Simulation summary

Crystal, Symmetry, System, Functional, Remark, Result
inverse Heusler Mn2CoGe, F-43m, "substitutional lead impurity at the germanium site, 1 in 8", r²SCAN, "doubtful: the average over energy may be far from the value at the Fermi level itself, and can even change the other way", average DOS within approximately ±0.4 eV of the Fermi level 0.531 states/eV per atom; spin polarisation of the electronic states near the Fermi level -30.07 %
MgScS2, R-3m, "(10-10) facet, 10.4 Å film", r²SCAN, -, theoretical band gap Eg 0.0 eV
PtSTe, P2_1/m, -, GGA-PBEsol, -, min. internuclear distance 2.411 Å
ZrTe2S, P2_1/m, -, r²SCAN+D3(BJ), -, volume per atom 26 Å³ per atom
Cs2ZnSi, Cmcm, -, r²SCAN, -, unit-cell parameter a 11.63 Å; lattice parameter b 7.873 Å; length of lattice vector c 6.657 Å; density ρ 3.914 g cm⁻³; average nearest-neighbor distance 3.043 Å; min. internuclear distance 2.347 Å
PtNi2Si3, R3m, "neutral silicon-on-platinum antisite defect, 24-atom cell, from the pure elements", PET-OMat-S (machine-learned potential), -, E_f 0.7 eV
InBiTe2, R-3m, "(11-20) facet, 4.5 Å film", LDA, doubtful: it includes the strain energy of another functional's geometry, surface energy per unit area 0.4 J/m²
Ta2CN, P-6m2, "neutral carbon-on-nitrogen antisite defect, 32-atom cell", r²SCAN, -, average nearest-neighbor outward relaxation at the defect site -0.010 Å; maximum host-atom displacement 0.015 Å
Ti6MoCo5, Cmmm, "(010) facet, 12.5 Å film", vdW-DF-C09, -, WF 3.9 eV
MnCuGa, P-6m2, "(11-20) facet, 6.1 Å film", BEEF-vdW, doubtful: it includes the strain energy of another functional's geometry, surface energy per unit area 1.3 J/m²
RhIn4, P2/m, "neutral indium-on-rhodium antisite defect, 30-atom cell, In-rich", SOGGA, doubtful: it includes the strain energy of another functional's geometry, E_f 0.7 eV
YHBrI, -, "neutral yttrium vacancy in a sheet, 36-atom cell", GGA-PBEsol, -, total spin magnetic moment of the cell 3 Bohr magnetons
Sc4InAlN6, Pmm2, "substitutional tin impurity at the indium site, 1 in 4", r²SCAN, -, unit-cell parameter a 3.146 Å; lattice parameter b 4.487 Å; length of lattice vector c 9.419 Å; mean dopant–neighbour distance over the 6 closest atoms 2.195 Å; lattice volume change on a per-atom basis -0.346 %
cubic CaZrF6, -, "(001) facet, 4.3 Å film", LDA, -, theoretical band gap Eg 6.0 eV
Pb3SeTe2, Pmmn, "(010) facet, 12.7 Å film", r²SCAN, -, theoretical smallest valence-to-conduction band gap at the same k-point 1.353 eV
TaNi2Te3, P2_1/m, "free-standing 2D crystal, 1 layer", r²SCAN+D3(BJ), -, cleavage energy 0.5 J/m²
AuSnAs, C2, "(100) facet, 16.7 Å film", HISS, doubtful, WF 5.2 eV
K2TiWN4, I-4, "neutral copper interstitial, 40-atom cell", r²SCAN, -, maximum host-atom displacement 0.666 Å
Ba2SrCaO4, P4/mmm, -, GGA-PBEsol, doubtful: two programs disagree under PBEsol, enthalpy of formation -2.7 eV/atom
Fe4Al3, I4/mmm, -, HSE, -, theoretical band gap Eg 0.0 eV
hexagonal K3Bi, P6_3/mmc, "(0001) facet, 10.9 Å film", HSE, -, average nearest-neighbor distance 3.625 Å; slab thickness d between the centres of the outermost atoms 9.062 Å; min. internuclear distance 3.575 Å
CoNi3, P4/mmm, -, optPBE-vdW, doubtful: it includes the strain energy of another functional's geometry, enthalpy of formation 0.0 eV/atom
GdCuGe, P63/mmc, "(11-20) surface, 4.2 Å film", r²SCAN, -, net magnetic moment μ 2.3 μB/atom
K2NaCoN6O12, Fm-3, "neutral hydrogen interstitial, 44-atom cell, from the pure elements", r²SCAN, -, E_f 0.7 eV